Ba3Sr3La2In8 (I4/mmm) was studied in SevenNet-0 (machine-learned potential) (remark: doubtful: the cell and its end members may not have kept one structure), where its excess enthalpy over a mechanical mixture of P4/mmm Sr3LaIn4 and P4/mmm Ba3LaIn4 equals 8.627 meV per atom.